Simulation summary

We ran r2SCAN on an O atom (bonded to 1 In and 3 Zn; 2.76 Å from the defect) at interstitial H (charge -1; as H on metal; nearest metals Zn at 1.6 Å, Zn at 1.8 Å, In at 2.9 Å, Zn at 3.0 Å and In at 3.3 Å) in amorphous In-Ga-Zn oxide (In:Ga:Zn = 1:1:4) (remark: such values missed their lab check; a learned potential made the glass; usually not the lowest form at this charge) and found that its quadrupole coupling C_Q of ¹⁷O is -2.30 MHz and its field-gradient asymmetry η is 0.38. We ran HSE06 on r²SCAN geometries on an O atom (bonded to 3 In; to 3 In and 1 Zn without the defect; 3.21 Å from the defect) at interstitial H (charge +1; as a hydroxyl; nearest metals Zn at 2.5 Å, Zn at 2.7 Å, Ga at 2.8 Å, In at 2.8 Å and In at 2.9 Å) in amorphous In-Ga-Zn oxide (In:Ga:Zn = 2:2:1) (remark: such values missed their lab check; a learned potential made the glass) and found that its quadrupole coupling C_Q of ¹⁷O is 4.66 MHz.